* AgCo2Ir (110) [Pmmm], slab thickness = 6.4 Å: PBEsol maximum atom-resolved spin moment 1.921 Bohr magnetons